Computed values

* BaMg2Au3 in Cmcm: r2SCAN shear modulus 18 GPa, Young's modulus 48 GPa
* dolomite calcium magnesium carbonate in R-3: r2SCAN+U shear modulus 48 GPa, Young's modulus 123 GPa [experiment: shear modulus = 45 GPa (dolomite), Young's modulus = 116.6 GPa (dolomite)]
* Ga7MoSi8O28 in P1: r2SCAN shear modulus 68 GPa, Young's modulus 174 GPa
* La6Fe13Al in I4/mcm: r2SCAN shear modulus 19 GPa, Young's modulus 51 GPa
* Li2SiO3 in Cmc21: r2SCAN shear modulus 55 GPa, Young's modulus 135 GPa
* ZrMoSi in Pnma: r2SCAN shear modulus 107 GPa, Young's modulus 270 GPa
* YHf3N4 in Cmmm: r2SCAN shear modulus 170 GPa, Young's modulus 417 GPa
* VIn31Sn16Se16 in P2: r2SCAN+rVV10 shear modulus 17 GPa, Young's modulus 44 GPa
* ScZrMnNi3 in R3m: r2SCAN shear modulus 77 GPa, Young's modulus 195 GPa
* ScPt2Al in Fm-3m: r2SCAN shear modulus 14 GPa, Young's modulus 41 GPa
* SrNiSn4 in Cmcm: r2SCAN shear modulus 18 GPa, Young's modulus 48 GPa
* YMgCu10 in R3m: r2SCAN shear modulus 44 GPa, Young's modulus 119 GPa
* Hf2Sb3Te in P4mm: r2SCAN+rVV10 shear modulus 45 GPa, Young's modulus 116 GPa
* Pd3Sb2S2 in C2/m: r2SCAN shear modulus 18 GPa, Young's modulus 49 GPa
* BaNbS3 in P6_3/mmc: r2SCAN+rVV10 shear modulus 16 GPa, Young's modulus 45 GPa
* Sc6Ir7Ga16 in Fm-3m: r2SCAN shear modulus 48 GPa, Young's modulus 130 GPa
* CuBiSbAs in P4/mmm: r2SCAN shear modulus 23 GPa, Young's modulus 63 GPa
* Mg4VO5 in C2/m: r2SCAN+U+rVV10 shear modulus 132 GPa, Young's modulus 316 GPa
* chalcopyrite cadmium silicon arsenide: r2SCAN shear modulus 35 GPa, Young's modulus 89 GPa
* ThCr2Ge2C in P4/mmm: r2SCAN+rVV10 shear modulus 96 GPa, Young's modulus 235 GPa
* Cu4In in Imma: r2SCAN shear modulus 35 GPa, Young's modulus 97 GPa
* 3R-WS2 in R3m: r2SCAN+D4 shear modulus 40 GPa, Young's modulus 98 GPa [experiment: WS2 (P63/mmc): Young's modulus = 302.4 GPa (monolayer)]
* SrRh2Si2 in I4/mmm: r2SCAN shear modulus 71 GPa, Young's modulus 170 GPa
* half-Heusler ScAuSn in F-43m: r2SCAN shear modulus 51 GPa, Young's modulus 131 GPa